## NaNbO2 (P-6m2)
MGGAC results
directionally averaged hole effective mass (harmonic mean): 0.759 m_0

## magnesium metaborate (I4/m)
DFT (r2SCAN) results
remark: doubtful
directionally averaged hole effective mass (harmonic mean): 4.821 m_0

## Mg4Mo3WN8 (Imm2), -2% biaxial strain in the (001) plane
DFT (PBEsol) results
directionally averaged hole effective mass (harmonic mean): 0.367 m_0
E_strained − E_unstrained: 15.18 meV per atom
half-trace of the in-plane stress tensor (compression negative): -12.90 GPa

## Ba2CdO3 (Pnma)
BLYP results
remark: doubtful
directionally averaged hole effective mass (harmonic mean): 1.820 m_0

## InGaAl2Sb4 (R3m)
rSCAN results
directionally averaged hole effective mass (harmonic mean): 0.107 m_0

## K2InBiI6 (R3)
DFT (PBEsol) results
directionally averaged hole effective mass (harmonic mean): 0.157 m_0
isotropic shear modulus μ (Hill approximation): 4.20 GPa
isotropic Young's modulus in the Voigt–Reuss–Hill (VRH) scheme: 11.43 GPa
elastic modulus C11: 19.94 GPa
elastic modulus C12: 12.31 GPa

## BiAsSe2Te (R-3m)
mBEEF results
directionally averaged hole effective mass (harmonic mean): 0.516 m_0

## AlBN2 (P-4m2), -3% biaxial strain in the (110) plane
DFT (PBEsol) results
remark: doubtful
directionally averaged hole effective mass (harmonic mean): 0.934 m_0

## Pb2ZnO2Cl2 (C2/m)
HLE17 results
directionally averaged hole effective mass (harmonic mean): 1.783 m_0

## Tl2TeO2F4 (I4/m)
DFT-LDA results
directionally averaged hole effective mass (harmonic mean): 1.310 m_0

## Zr2PtNiSi2 (R3m)
DFT (r2SCAN) results
directionally averaged hole effective mass (harmonic mean): 0.766 m_0
isotropic shear modulus μ (Hill approximation): 76.65 GPa
isotropic Young's modulus in the Voigt–Reuss–Hill (VRH) scheme: 198.3 GPa
elastic modulus C11: 260.6 GPa
elastic modulus C12: 112.5 GPa

## CdZn4S2Se3 (Imm2), -1% biaxial strain in the (100) plane
DFT (PBEsol) results
directionally averaged hole effective mass (harmonic mean): 0.265 m_0
E_strained − E_unstrained: 1.672 meV per atom
half-trace of the in-plane stress tensor (compression negative): -1.215 GPa

## BaCdO2 (P3121)
PBEsol+D3 results
remark: doubtful
directionally averaged hole effective mass (harmonic mean): 4.423 m_0

## LaInS2 (R-3m), at 0.5 GPa
DFT (PBEsol) results
directionally averaged hole effective mass (harmonic mean): 0.343 m_0

## CsKTeSe (P3m1), on the lattice of CsRbTeSe
DFT (r2SCAN) results
directionally averaged hole effective mass (harmonic mean): 1.760 m_0

## CsMg3ZnSbAs2 (Pmm2)
DFT (r2SCAN) results
directionally averaged hole effective mass (harmonic mean): 0.360 m_0